First-principles data

Formula	Space group	Functional	Direct absorption onset at α = 1 μm⁻¹ [eV]	Computed E_onset − E_g [eV]	Direct absorption onset at α = 10 μm⁻¹ [eV]	Linear absorption coefficient (direct transitions, 589 nm) [per μm]	Limiting efficiency of a 0.5-micrometre-thick solar cell based on the direct absorption spectrum [%]
brownmillerite (Ca2FeAlO5)	-	r2SCAN+U shifted to the HSE06 gap	3.58	0.30	4.76	0.00	1.1
Ra3Rh2H12	P-3m1, trigonal	r2SCAN shifted to the HSE06 gap	4.30	0.26	4.72	0.00	0.0
RbCrSnCl6	P312	r2SCAN+U+rVV10 shifted to the HSE06 gap	2.82	0.08	4.14	0.00	1.9
Rb3(SO4)F	I4/mcm, tetragonal	r2SCAN shifted to the HSE06 gap	8.12	1.05	9.05	0.00	0.0